crystal & symmetry & system & theory & result & experiment \\
\hline
(010) monoclinic ordered AlAs$_{0.4}$Sb$_{0.6}$ surface & Cm & 6.3 Å slab & HSE12s & electron affinity 4.9 eV & - \\
AgSbS & Pnma & - & HSE06 hybrid DFT & volume 27 Å³/atom & - \\
α-PbO2-type GeO$_{2}$ & - & - & LDA+U+SOC & theoretical widest gap near the Fermi level 2.080 eV; theoretical gap between filled and empty levels 2.080 eV & GeO2 (rutile, P42/mnm): optical gap 5.35 eV (direct-allowed transition) \\
(001) monoclinic Hf$_{3}$N$_{4}$ surface & C2/m & 10.8 Å slab & r2SCAN+rVV10 & ionization energy 5.5 eV & - \\